First-principles data

crystal, functional, remark, reaction barrier referenced to the separately adsorbed reactants [eV]
elementary step CH₂C(O)CHCO* + O* → CHC(O)CHCO* + OH* on Rh(100), optB88-vdW//rev-vdW-DF2, the same calculation in rev-vdW-DF2 missed its lab check, 1.33
β-Mo₂N(001) surface reaction MoNBr(ad) + H(ad) → MoN(ad) + HBr(ad) (Mo/N termination), optB88-vdW//rev-vdW-DF2, "the same calculation in rev-vdW-DF2 missed its lab check; the path's real top is probably higher; only an estimate, as no saddle converged; the top lies below the separated reactants or products", 2.56